First-principles data

CuAu$_{2}$ZnGa (P2$_{1}$/m) by DFT (r2SCAN) -> Cu-site V$_{zz}$ 2.91 ×10²¹ V/m², electric field gradient asymmetry η at the copper nucleus 0.60, Cu quadrupolar coupling magnitude 15.5 MHz, highest zero-field quadrupole resonance frequency of the Cu nuclei 8.20 MHz, Zn-site V$_{zz}$ -1.61 ×10²¹ V/m², electric field gradient asymmetry η at the zinc nucleus 0.63